Simulation summary

PbHfSe3 (P-1) | DFT (PBEsol) (remark: without LO-TO splitting) | highest optical phonon frequency at Γ 218 cm^-1
monoclinic FeIr₃ (P2/m) | optB88-vdW (remark: doubtful: it includes the strain energy of another functional's geometry) | ΔEf -0.05 eV per atom
trigonal MgCdSSe (P3m1), biaxially strained by +3% in the (0001) plane, cell otherwise fixed | PET-MAD-S 1.6+D3(BJ) (machine-learned potential) | E_strained − E_unstrained 17.02 meV/atom | average in-plane stress (tensile positive) 3.377 GPa
tetragonal Ba₃PtO₄ (I4/mmm), biaxial ε∥ = -0.5%, (001) plane | r2SCAN+SOC | E_strained − E_unstrained 0.893 meV/atom | average in-plane stress (tensile positive) -1.585 GPa
orthorhombic CsKNa₂C₄ (Pmm2) | r2SCAN meta-GGA | cell volume per atom 22.0 Å3/atom
BaMg3Te4 (Pm-3m) | DFT-LDA (remark: doubtful: the cell and its end members may not have kept one structure) | ΔE_mix vs. Fm-3m BaTe and Fm-3m MgTe 213.1 meV/atom
monoclinic ordered Ta₀.₅Nb₀.₅As₂ (Cm), +3% uniaxial deformation along [001], cell otherwise fixed | GAM (remark: without LO-TO splitting) | highest optical phonon frequency at Γ 260 cm^-1
trigonal BaMgAg₂V₂O₈ (P-3), +2.25% uniaxial deformation along [1-100], cell otherwise fixed | HSE06 hybrid DFT | computed direct band gap 4.675 eV | E_strained − E_unstrained 3.051 meV/atom | stress along the uniaxial loading direction (positive for tension) 3.096 GPa
tetragonal ordered Hg₀.₈Zn₀.₂S (I-4m2), [100] axis strained uniaxially by +0.5% | Stillinger-Weber (force field) | cell volume per atom 24.0 Å3/atom
tetragonal Cd₄SnS₅ (I4/mmm), under 1 GPa | AM05 | cell volume per atom 20.4 Å3/atom
orthorhombic Sr₂CuS₃ (Immm), lattice fixed to that of Ba₂CuS₃ | r2SCAN meta-GGA | average DOS within approximately ±0.2 eV of the Fermi level 0.124 states/eV per atom
monoclinic Mg₅Y (P2/m) | HSE06 hybrid DFT | average DOS within approximately ±0.4 eV of the Fermi level 0.491 states/eV per atom
triclinic ZnInGaSeS₂Te (P1) | r2SCAN meta-GGA | cell volume per atom 26.1 Å3/atom
tetragonal NaAgCdGeSe₄ (I-4), [100] axis strained uniaxially by +0.5% | HSE06 hybrid DFT | cell volume per atom 27.8 Å3/atom
NbSiBi (P4/nmm) | PBEsol+SOC | computed Eg 0.00 eV
cubic YPdLi₄ (F-43m) | PET-MAD-S 1.6 (machine-learned potential) | Voigt–Reuss–Hill shear modulus 3.54 GPa | Hill Young's modulus EH 10.31 GPa | elastic stiffness c11 55.31 GPa | elastic stiffness c12 32.34 GPa | elastic stiffness c44 1.15 GPa | isotropic Poisson ratio (VRH) 0.457